DFT results

Q: What does WC give for a (0 1 0) slab of MoW2GeSi5 (Cm) (9.2 Å film) (remark: doubtful: it includes the strain energy of another functional's geometry)?
A: The surface energy is 2.3 J/m².

Task: estimate the DFT-PBE result for the (001) surface of Mn2SiGe (P21) (13.8 Å film).
Answer: surface energy 1.8 J/m²

Task: estimate the DFT-PBEsol result for a (10-10) slab of Cd3Se2Te (P63mc) (3.8 Å film).
Answer: surface energy 0.2 J/m²

Q: What does DFT-PBEsol give for the (11-20) surface of MgHg2S3 (P3m1) (8.2 Å film)?
A: The surface energy is 0.3 J/m².

Q: What does DFT-r2SCAN give for a (1 1 0) slab of TaZrC2 (P4/mmm) (4.6 Å film) (remark: doubtful: it includes the strain energy of another functional's geometry)?
A: The surface energy is 1.7 J/m².

Q: What does LDA (VWN) give for a (11-20) slab of Al2SrSi2 (P-3m1) (12.5 Å film) (remark: doubtful: it includes the strain energy of another functional's geometry)?
A: The surface energy is 0.9 J/m².

Task: estimate the PW91 result for a (0 1 0) slab of osmium diselenide (OsSe2) (Pnnm) (6.0 Å film) (remark: doubtful: it includes the strain energy of another functional's geometry).
Answer: surface energy 1.1 J/m²

Task: estimate the PET-MAD-S 1.6 (machine-learned potential) result for a (1 1 0) slab of pyrite-type zinc diselenide (6.7 Å film).
Answer: surface energy 0.4 J/m²

Task: estimate the PET-OMAD-S (machine-learned potential) result for the (100) surface of Zr4CAs4 (I4/mmm) (7.0 Å film).
Answer: surface energy 0.8 J/m²

Task: estimate the PW91 result for a (0 0 1) slab of rhodium metal (Rh) (Fm-3m) (7.7 Å film) (remark: doubtful: it includes the strain energy of another functional's geometry).
Answer: surface energy 2.4 J/m²

Task: estimate the DFT-r2SCAN result for a (0 0 1) slab of fcc copper (8.9 Å film).
Answer: surface energy 1.8 J/m²
Measurements on Cu (Fm-3m) find a mean surface energy of 1.7 J/m² (solid-vapor).

Q: What does DFT-r2SCAN give for a (1 0 0) slab of PdRuGe2 (P21) (4.8 Å film) (remark: doubtful: it includes the strain energy of another functional's geometry)?
A: The surface energy is 1.0 J/m².

Q: What does PET-OMAD-S (machine-learned potential) give for the (11-20) surface of MgPb3 (P-6m2) (5.3 Å film)?
A: The surface energy is 0.4 J/m².

Task: estimate the DFT-PBEsol result for a (11-20) slab of ZnHg4SeTe4 (R3m) (4.5 Å film).
Answer: surface energy 0.2 J/m²

Task: estimate the DFT-PBE result for a (1 0 0) slab of orthorhombic SnAg3 (12.2 Å film).
Answer: surface energy 0.6 J/m²

Q: What does DFT-PBE give for a (0 1 0) slab of Ni2Pd4Si3 (Amm2) (21.2 Å film) (remark: doubtful: it includes the strain energy of another functional's geometry)?
A: The surface energy is 1.8 J/m².

Q: What does DFT-PBE give for a (11-20) slab of wurtzite indium nitride (P63mc) (7.1 Å film)?
A: The surface energy is 1.2 J/m².

Task: estimate the MS2 result for a (11-20) slab of AlInSb2 (R3m) (9.0 Å film) (remark: doubtful: it includes the strain energy of another functional's geometry).
Answer: surface energy 0.5 J/m²

Q: What does EAM (force field) give for a (1 0 0) slab of delta-Ni3Ta (4.2 Å film)?
A: The surface energy is 2.1 J/m².

Q: What does SevenNet-0 (machine-learned potential) give for a (0 1 0) slab of MoWSi4 (Cmmm) (7.9 Å film)?
A: The surface energy is 1.2 J/m².

Q: What does MACE-MPA-0 (machine-learned potential) give for the (11-20) surface of YTe (P63/mmc) (8.5 Å film)?
A: The surface energy is 0.7 J/m².

Q: What does PET-OMAD-S (machine-learned potential) give for a (0 0 1) slab of t-lanthanum niobate (8.8 Å film)?
A: The surface energy is 0.4 J/m².

Q: What does WC give for a (10-10) slab of ZrHf2C3 (P-3m1) (8.6 Å film) (remark: doubtful: it includes the strain energy of another functional's geometry)?
A: The surface energy is 4.2 J/m².

Q: What does PW91 give for a (1 0 0) slab of theta-aluminum oxide (11.6 Å film)?
A: The surface energy is 0.8 J/m².
Experiment gives Al2O3 (phase not stated) a mean surface energy of 0.905 J/m² (polycrystal).

Task: estimate the DFT-PBE result for the (11-20) surface of Y3Si2I (P-3m1) (8.3 Å film) (remark: doubtful: it includes the strain energy of another functional's geometry).
Answer: surface energy 1.1 J/m²

Q: What does DFT-r2SCAN give for a (1 0 0) slab of Cu4Ni (C2/m) (3.6 Å film) (remark: doubtful: it includes the strain energy of another functional's geometry)?
A: The surface energy is 1.9 J/m².

Q: What does SevenNet-l3i5+D3(BJ) (machine-learned potential) give for a (11-20) slab of GaInPAs (R3m) (8.3 Å film)?
A: The surface energy is 0.8 J/m².

Task: estimate the PBE+D3 result for a (1 1 0) slab of 3C-aluminum nitride (9.3 Å film).
Answer: surface energy 2.8 J/m²

Task: estimate the RPBE result for a (10-10) slab of wurtzite aluminum arsenide (3.4 Å film) (remark: doubtful: it includes the strain energy of another functional's geometry).
Answer: surface energy 0.4 J/m²

Q: What does RPBE give for a (1 1 0) slab of KCsF2 (P4/mmm) (11.7 Å film) (remark: doubtful: it includes the strain energy of another functional's geometry)?
A: The surface energy is 0.0 J/m².

Task: estimate the DFT (LDA) result for a (1 0 0) slab of mercuric sulfate (HgSO4) (Pmn21) (16.4 Å film).
Answer: surface energy 0.5 J/m²

Task: estimate the SevenNet-l3i5 (machine-learned potential) result for a (11-20) slab of ferroelectric lithium tantalate (R3c) (7.7 Å film).
Answer: surface energy 1.2 J/m²